{"formula": "dissociation of Al(Me-amd)(CH3)2* into Al(CH3)2* and Me-amd* on NiAl(100) with Al termination", "case": "Me-amd: N,N'-dimethylacetamidinate", "xc": "harmonic transition-state theory on r²SCAN+rVV10//rev-vdW-DF2", "remark": "the same calculation in rev-vdW-DF2 missed its lab check on barriers; the barrier may be far too high, as the path may not begin at the reactant's lowest pose", "log10 of the rate constant of the forward reaction in s⁻¹ at 200 °C": 4.4, "log10 of the rate constant of the forward reaction in s⁻¹ at 300 °C": 6.2, "log10 of the rate constant of the forward reaction in s⁻¹ at 400 °C": 7.4, "common logarithm of the rate constant of the back reaction in s⁻¹ per site, at 300 °C and unit coverages": 6.3, "log10 of the reactive sticking probability at 300 °C": 0.0}
{"formula": "decomposition of adsorbed CHCC to adsorbed CHC and adsorbed atomic carbon on Hf/N-terminated HfN(100)", "xc": "harmonic transition-state theory on RPBE//rev-vdW-DF2", "remark": "the barrier may be too low, as DFT didn't follow the whole path; a much lower path may exist", "log10 of the rate constant of the forward reaction in s⁻¹ at 200 °C": -7.7, "log10 of the rate constant of the forward reaction in s⁻¹ at 300 °C": -4.1, "log10 of the rate constant of the forward reaction in s⁻¹ at 400 °C": -1.6, "common logarithm of the rate constant of the back reaction in s⁻¹ per site, at 300 °C and unit coverages": 5.3}